DFT results

initially bare TiN(100), with N replaced by O at 8.4 per nm², recoil ejection of TiO3 from the surface, collective kick of the TiO3 unit (shared ligands in) along the surface normal, outward, 2 Ti–N and 12 O–Ti bonds to the surface, Ti at −0.36 Å relative to the highest atom, 0.71 nm² cell, 0 K | r2SCAN meta-GGA (remark: not checked against measurements) | energy required to fully detach neutral TiO3 without re-optimisation of either fragment: 20.97 eV
Si(100)-(2×1), with one H on each dimer atom, then modified (H replaced by I: 0.8 per nm²), recoil ejection of I from the surface, kick along the outward normal to the I atom, which has 1 I-Si bond to the surface and is outermost, 1.18 nm² cell at 0 K | RPBE on r²SCAN geometries (remark: the same calculation in r2SCAN missed its lab check on differences between elements' cohesive energies) | unrelaxed removal energy of neutral I (all atoms fixed): 2.79 eV
HfO2(-111) in its monoclinic phase, terminated by 2.3 terminal and 2.3 bridging OH per square nanometre, with OH then replaced by Cl at a density of 3.1 per square nanometre, recoil ejection of HfCl from the surface, collective outward-normal kick to HfCl including bridging ligands, 6 Hf-O, 1 Hf-Cl and 1 Cl-Hf surface bonds, Hf 2.51 Å below the highest atom, 1.31 nm² cell, 0 K | r²SCAN+rVV10 on r²SCAN geometries (remark: not checked against measurements) | energy required to fully detach neutral HfCl without re-optimisation of either fragment: 22.26 eV
bare bixbyite In2O3(111), recoil ejection of O from the surface, outermost O atom with 3 O-In bonds to the surface, recoil along the outward surface normal, 1.78 nm² cell, 0 K | HSE06 on r²SCAN geometries (remark: not checked against measurements; not converged with the k-mesh) | unrelaxed removal energy of neutral O (all atoms fixed): 5.80 eV